| Crystal | System | Theory | Remark | Result |
|---|---|---|---|---|
| bare Mo(110) | reaction Mo(NtBu)2(NMe2)2 → Mo(NtBu)(NMe2)2* + NtBu* (Mo(NtBu)2(NMe2)2 = bis(tert-butylimido)bis(dimethylamido)molybdenum) at a full inhibitor layer of (dimethylamino)trimethylsilane (bound by SiMe3(NMe2) → SiC5H14N* + ½ H2; 2.0 per nm²), 1.54 nm² cell | optB88-vdW//r2SCAN+rVV10 | not checked against measurements; from a constrained structure, not a true saddle; its electronic state is in doubt; the inhibitors move aside, over an unknown barrier | transition-state energy (relative to the separated reactants) 3.15 eV; activation barrier (from the adsorbed state) 4.39 eV; shift of the transition-state energy by the inhibitor (inhibited less uninhibited surface, each at its best site) 7.37 eV |
| bare (0001) face of ruthenium | reaction [C6H15O3Si]* + Hf(NEtMe)4 → NEtMe* + [C6H15O3Si]Hf(NEtMe)3* (Hf(NEtMe)4 = tetrakis(ethylmethylamido)hafnium) at a full inhibitor layer of trimethoxy(propyl)silane (bound by Si(nPr)(OMe)3 → SiC6H15O3* + ½ H2; 1.9 per nm²), supercell area of 1.57 nm² | optB88-vdW//r2SCAN+rVV10 | not checked against measurements | transition-state energy (relative to the separated reactants) 1.68 eV; activation barrier (from the adsorbed state) 2.84 eV; reaction energy (from the separated reactants to the adsorbed products) -0.23 eV |
| amorphous Sc2O3 | reaction Sc-O + H2O → Sc-OH + H-O of one molecule with one Sc-O bond, at one 2.31 Å bond picked as typical, with the attacked Sc bonded to 7 O, and the leaving O to 4 Sc at angles of 90°, 100° and 132° to the bond | rev-vdW-DF2 on r2SCAN+rVV10 geometries | barely checked against measurements; a learned potential made the glass; other bonds change too; probably about 0.2 eV too low, to judge by coupled cluster on molecules; the search is unsure in glasses with a metal; a higher saddle may lie on the way | transition-state energy (relative to the free gas and the empty glass) 1.82 eV |
| bare TiN(100) | reaction RuO4 → RuO3* + O* at a full inhibitor layer of 1,2,4-triazole (bound by triazole → C2H2N3* + ½ H2; 5.6 per nm²), less one molecule per cell,, 1.78 nm² cell | rev-vdW-DF2//r2SCAN+rVV10 | not checked against measurements; from a constrained structure, not a true saddle | transition-state energy (relative to the separated reactants) -3.73 eV; activation barrier (from the adsorbed state) 0.58 eV; shift of the transition-state energy by the inhibitor (inhibited less uninhibited surface, each at its best site) 1.88 eV |
| non-crystalline Si3N4 with 4.3 surface NH2 and 4.3 surface NH per square nanometer | reaction WCl5 → WCl5* (in which the surface's Si-N bond parts), supercell area of 1.16 nm² | optB88-vdW//r2SCAN+rVV10 | r2SCAN+rVV10 missed its lab check on barriers; its edge-sharing tetrahedra may be unusually reactive; one patch of a glass that a learned potential made; the slab has a lower form | transition-state energy (relative to the separated reactants) -1.14 eV |
| Si30C10O55H30 model of organosilicate glass (SiCOH) with a methyl-to-silicon ratio of 1:3 | reaction Si-O + H2 → Si-H + H-O of one molecule with one Si-O bond, attack on the Si of an SiO4 unit at one 1.62 Å bond chosen for a low saddle point, leaving O shared by 2 Si with a bridging angle of 122° | PBE0-D3(BJ) on r2SCAN+rVV10 geometries | barely checked against measurements; the glass is a bond-switching model; probably about 0.2 eV too low, to judge by coupled cluster on molecules | transition-state energy (relative to the free gas and the empty glass) 2.05 eV; activation barrier (from the molecule's lowest state beside the bond) 2.17 eV |
| bare (111) face of copper | reaction Hf(MeCp)2Me(OMe) → Hf(MeCp)2(OMe)* + Me* (Hf(MeCp)2Me(OMe) = methoxo(methyl)bis(methylcyclopentadienyl)hafnium) at a full inhibitor layer of acetylacetone (enol) (bound by Hacac → C5H7O2* + ½ H2; 2.7 per nm²), less one molecule per cell,, supercell area of 1.48 nm² | rev-vdW-DF2//r2SCAN+rVV10 | not checked against measurements; a lower path may exist; from a constrained structure, not a true saddle; the inhibitors move aside, over an unknown barrier | transition-state energy (relative to the separated reactants) 0.65 eV; activation barrier (from the adsorbed state) 1.62 eV; shift of the transition-state energy by the inhibitor (inhibited less uninhibited surface, each at its best site) 0.94 eV |
| amorphous SiO2 with 4.1 OH per nm² | reaction O-H* + HfCpCl3 → O-Hf(C5H5)Cl2* + HCl (HfCpCl3 = trichloro(cyclopentadienyl)hafnium) at a full inhibitor layer of (dimethylamino)trimethylsilane (bound by SiMe3(NMe2) + H* → SiC3H9* + C2H7N; 2.8 per nm²), less one molecule per cell,, 1.45 nm² cell | optB88-vdW//r2SCAN+rVV10 | not checked against measurements; one patch of a glass that a learned potential made; the slab has a lower form | transition-state energy (relative to the separated reactants) -0.18 eV; activation barrier (from the adsorbed state) 0.79 eV; shift of the transition-state energy by the inhibitor (inhibited less uninhibited surface, each at its best site) 0.37 eV; reaction energy (from the separated reactants to the adsorbed products) -0.39 eV; reaction energy (from the separated reactants to the separated products) -0.14 eV |
| amorphous HfO2 with 6.7 OH per nm² | reaction O-H* + HfI4 → O-HfI3* + HI at a full inhibitor layer of bis(dimethylamino)dimethylsilane (bound by SiMe2(NMe2)2 + H* → SiC4H12N* + C2H7N; 1.7 per nm²), 1.19 nm² cell | HSE06-D3(BJ)//r2SCAN+rVV10 | not checked against measurements; an unconfirmed saddle; one patch of a glass that a learned potential made; other bonds change too | transition-state energy (relative to the separated reactants) -1.62 eV; shift of the transition-state energy by the inhibitor (inhibited less uninhibited surface, each at its best site) 0.99 eV |
| amorphous WO3 with an OH density of 4.1 nm⁻², as a model of native W oxide | reaction O-[C3H9Si]* + Hf(NMe2)4 → O-Hf(NMe2)3* + [C3H9Si]NMe2 (Hf(NMe2)4 = tetrakis(dimethylamido)hafnium) at a full inhibitor layer of (dimethylamino)trimethylsilane (bound by SiMe3(NMe2) + H* → SiC3H9* + C2H7N; 2.7 per nm²), supercell area of 1.46 nm² | HSE06-D3(BJ)//r2SCAN+rVV10 | not checked against measurements; a lower path may exist; a surface atom is drawn up, over an unknown barrier; an unconfirmed saddle; one patch of a glass that a learned potential made | transition-state energy (relative to the separated reactants) 1.31 eV; activation barrier (from the adsorbed state) 2.06 eV |
| amorphous Al2O3 with 7.2 OH per 100 Å² of surface | reaction O-H* + Si2H6 → O-SiH2(SiH3)* + H2, supercell area of 1.11 nm² | optB88-vdW//r2SCAN+rVV10 | r2SCAN+rVV10 missed its lab check on barriers; one patch of a glass that a learned potential made; the slab has a lower form | transition-state energy (relative to the separated reactants) 0.33 eV |
| organosilicate glass (SiCOH) with two methyl groups to three Si (modelled as Si27C18O45H54) | reaction Si-O + HF → Si-F + H-O of one molecule with one Si-O bond, at one 1.64 Å bond picked for a low transition state, with the attacked Si bonded to 3 O and 1 C, and the leaving O to 2 Si at an angle of 127° to the bond | rev-vdW-DF2 on r2SCAN+rVV10 geometries | barely checked against measurements; the glass is a bond-switching model; probably about 0.2 eV too low, to judge by coupled cluster on molecules | transition-state energy (relative to the free gas and the empty glass) 0.62 eV; activation barrier (from the molecule's lowest state beside the bond) 0.98 eV |
| bare (110) face of tungsten | reaction [C4H12NSi]* + Mo(NMe2)4 → NMe2* + [C4H12NSi]Mo(NMe2)3* (Mo(NMe2)4 = tetrakis(dimethylamido)molybdenum) at a full inhibitor layer of bis(dimethylamino)dimethylsilane (bound by SiMe2(NMe2)2 → SiC4H12N* + C2H6N*; 1.3 per nm²), supercell area of 1.48 nm² | rev-vdW-DF2//r2SCAN+rVV10 | not checked against measurements; from a constrained structure, not a true saddle | transition-state energy (relative to the separated reactants) 3.30 eV; activation barrier (from the adsorbed state) 3.87 eV |
| hydroxylated m-ZrO2(-111) with 4.5 bridging OH/nm² | reaction O-H* + HfCl4 → O-HfCl3* + HCl at a full inhibitor layer of butanethiol (bound by BuSH + OH* → C4H9S* + H2O; 3.0 per nm²), supercell area of 1.33 nm² | r2SCAN+rVV10 | not checked against measurements; from a constrained structure, not a true saddle; the products lie above the transition state | transition-state energy (relative to the separated reactants) -1.39 eV; shift of the transition-state energy by the inhibitor (inhibited less uninhibited surface, each at its best site) 0.98 eV |